First-principles data

Mo(110), with half a layer of O in threefold hollows (2×1), reaction Hf(NMe2)4 → HfC6H18N3* + C2H6N* (Hf(NMe2)4 = tetrakis(dimethylamido)hafnium) at a full inhibitor layer of butanethiol (bound by BuSH → C4H9S* + ½ H2; 5.0 per nm²), less one molecule per cell,, 1.82 nm² cell, gas at 10 Pa / transition-state theory on rev-vdW-DF2//r2SCAN+rVV10 (remark: not checked against measurements; from a constrained structure, not a true saddle; the final products' energy is unknown; the inhibitors move aside, over an unknown barrier; the reference layer relaxed to a lower form; with estimated vibrations) / log10 of the site-normalized net reaction rate in s⁻¹ at 150 °C, with competing channels neglected -40.9 / log10 of the site-normalized net reaction rate in s⁻¹ at 250 °C, with competing channels neglected -34.5 / log10 of the site-normalized net reaction rate in s⁻¹ at 350 °C, with competing channels neglected -30.1